| crystal | space group | case | theory | conduction band minimum below the vacuum level [eV] |
|---|---|---|---|---|
| Ba2Ag(PO4)2(001) slab | C2/m, #12 | O-terminated, with O and Ba beneath, from the bulk band edges | r2SCAN meta-GGA | 4.67 |
| Ti2FeNiSb2(10-11) slab | R3m, #160 | Sb-terminated, with Ti and Ni beneath, from the bulk band edges | r2SCAN meta-GGA | 3.83 |
| Cu2ZnSiSe2S2 | Fmm2 | (111) surface, ending in half a plane of Zn over Se, from the bulk band edges | r2SCAN meta-GGA | 3.50 |
| Cu3TaTe3Se | R3m | (0001) surface, ending in Ta over 3 Te, from the bulk band edges | r²SCAN+rVV10 | 2.88 |